{"formula": "diamond cubic Si", "sg": "Fd-3m", "case": "Re_{i} center, charge -1, spin 1, about Td symmetry, nucleus: Si with 4 Si at 2.35 to 2.36 Å, 5.94 Å from the atom with the most spin, mean of 12 alike", "xc": "HSE06", "remark": "sensitive to the k-mesh", "spin density integrated over the atom's Voronoi cell [electrons]": 0.012, "site-projected net spin of s character (PAW sphere) [electrons]": 0.002, "p-orbital spin population in the atom's PAW sphere [electrons]": 0.002, "d-orbital spin population in the atom's PAW sphere [electrons]": 0.001}
{"formula": "zinc blende Si0.5Ge0.5", "case": "F_{i}–V_{Ge} complex, an ordered alloy, charge -2, spin 1/2, about Cs symmetry, nucleus: Si with 4 Ge at 2.40 Å, 6.13 Å from the atom with the most spin, mean of 2 alike", "xc": "r2SCAN on HSE06 geometries", "spin density integrated over the atom's Voronoi cell [electrons]": 0.011}
{"formula": "4H-SiC", "sg": "P6_3mc", "case": "B_{Si}–B_{C} complex, 4H polytype, charge -1, spin 1/2, on the hexagonal site of Si and the quasi-cubic site of C, about Cs symmetry, nucleus: Si with 4 C at 1.88 to 1.90 Å, 4.65 Å from the atom with the most spin, mean of 2 alike", "xc": "DD-PBE0 on HSE06 geometries", "spin density integrated over the atom's Voronoi cell [electrons]": 0.020}
{"formula": "monoclinic HfO2", "case": "Mn_{Hf} center, charge 0, spin 3/2, about C1 symmetry, nucleus: Hf with 7 O at 2.04 to 2.22 Å, 3.1 Å from the atom with the most spin", "xc": "r2SCAN on HSE06 geometries", "spin density integrated over the atom's Voronoi cell [electrons]": 0.003}
{"formula": "low quartz (SiO2)", "case": "Au_{Si} center, charge +1, spin 1, about C1 symmetry, nucleus: Si with 4 O at 1.60 to 1.67 Å, 3.2 Å from the atom with the most spin, mean of 2 alike", "xc": "r2SCAN on HSE06 geometries", "spin density integrated over the atom's Voronoi cell [electrons]": -0.005}
{"formula": "beta-Si3N4", "case": "C_{Si} center, charge +1, spin 1/2, about Cs symmetry, nucleus: Si with 4 N at 1.72 to 1.73 Å, 1.72 Å from the atom with the most spin", "xc": "DD-PBE0 on HSE06 geometries", "spin density integrated over the atom's Voronoi cell [electrons]": 0.011}
{"formula": "A-La2O3", "case": "H_{i}–V_{O} complex, charge -2, spin 3/2, on the O site with 4 La at a mean 2.39 Å, about C3v symmetry, nucleus: La with 1 H at 2.33 Å and 6 O at 2.37 to 2.90 Å, 3.78 Å from the atom with the most spin, mean of 3 alike", "xc": "r2SCAN on HSE06 geometries", "remark": "the ground state is unsure", "spin density integrated over the atom's Voronoi cell [electrons]": 0.320}
{"formula": "cubic GaP", "case": "V_{P}–V_{Ga} complex, charge +1, spin 1/2, about Cs symmetry, nucleus: P with 3 Ga at 2.31 to 2.34 Å, 3.6 Å from the atom with the most spin, mean of 2 alike", "xc": "r2SCAN on HSE06 geometries", "spin density integrated over the atom's Voronoi cell [electrons]": 0.064}
{"formula": "Si2N2O", "sg": "Cmc21", "case": "Fe on Si's site, charge +1, spin 3/2, about C1 symmetry, nucleus: Fe with 1 O at 1.74 Å and 3 N at 1.79 to 1.80 Å, part of the defect and with the most spin", "xc": "r2SCAN on HSE06 geometries", "remark": "the ground state is unsure", "spin density integrated over the atom's Voronoi cell [electrons]": 2.554}
{"formula": "hexagonal GaN", "case": "V_{N} center, charge 0, spin 1/2, about Cs symmetry, nucleus: Ga with 4 N at 1.94 to 1.95 Å, 5.57 Å from the atom with the most spin, mean of 4 alike", "xc": "DD-PBE0 on HSE06 geometries", "spin density integrated over the atom's Voronoi cell [electrons]": 0.006}
{"formula": "monoclinic Ga2O3", "case": "Co_{Ga} center, charge +1, spin 1/2, on the Ga site with 6 O at a mean 2.00 Å, about Cs symmetry, nucleus: Co with 6 O at 1.84 to 1.95 Å, part of the defect and with the most spin", "xc": "PBEsol on HSE06 geometries", "spin density integrated over the atom's Voronoi cell [electrons]": 0.689}
{"formula": "wurtzite ZnO", "sg": "P63mc", "case": "Cu on Zn's site, charge +1, spin 1, about C1 symmetry, nucleus: Cu with 4 O at 1.88 to 1.91 Å, part of the defect and with the most spin", "xc": "r2SCAN on HSE06 geometries", "spin density integrated over the atom's Voronoi cell [electrons]": 0.897}